DFT results

Task: estimate the GGA-PBEsol result for ordered Hf0.5Zr0.5Mn2 [F-43m] (-1% uniaxial strain along [110]).
Answer: magnetization M 0.45 μ_B/atom

Q: What does PBEsol+SOC give for WVSe2Te2 [P3m1]?
A: The magnetization M is 0.14 μ_B/atom.

Task: estimate the HSE06 hybrid DFT result for GaIrRuV [F-43m] (at 1.5 GPa).
Answer: magnetization M 0.25 μ_B/atom

Q: What does HSE06 hybrid DFT give for La3MnN [P4/mmm] (remark: doubtful)?
A: The magnetization M is 0.66 μ_B/atom.